Simulation summary

Crystal & Symmetry & System & Functional & Remark & Result \\
\hline
tetragonal HgMgS$_{2}$ & I$\bar{4}$2d & - & MACE-MPA-0 (machine-learned potential) & - & average volume per atom 25.1 Å³/atom \\
trigonal Al$_{3}$GaAs$_{3}$Sb & P3m1 & biaxially strained by +2.4% in the (0001) plane & PET-MAD-S 1.6 (machine-learned potential) & without LO-TO splitting & highest phonon wavenumber at q = 0 (without LO–TO splitting) 367 1/cm \\